Calculated properties

With r²SCAN, we obtain for triclinic ZnIn2S2TeSe (P1, No. 1) a mean bond length at the Te site for 3-fold coordination of 2.737 Å.
With r²SCAN+D3(BJ), we obtain for Sn2Pt2S4Te3Se (Cm) a mean bond length at the Te site for 3-fold coordination of 2.733 Å and a mean bond length at the Se site for 3-fold coordination of 2.595 Å.
Calculations on monoclinic K2ScSbTe3S (Pm, No. 6) with r²SCAN yield a mean bond length at the Te site for 3-fold coordination of 3.018 Å and a mean bond length at the S site for 3-fold coordination of 2.814 Å.
With r²SCAN+D3(BJ), we obtain for Hf2ZrS2Te4 (C2/m) a mean bond length at the Te site for 3-fold coordination of 2.895 Å.
With GGA-PBEsol, we obtain for BeInAlTe3Se (P1) a mean bond length at the Te site for 3-fold coordination of 2.625 Å.
With r²SCAN, we obtain for orthorhombic Li2SrSnTe2Se2 (Fmm2, No. 42) a mean bond length at the Te site for 3-fold coordination of 2.754 Å.
With r²SCAN+D3(BJ), we obtain for triclinic Pt3STeSe4 (P1, No. 1) a mean bond length at the Te site for 3-fold coordination of 2.630 Å.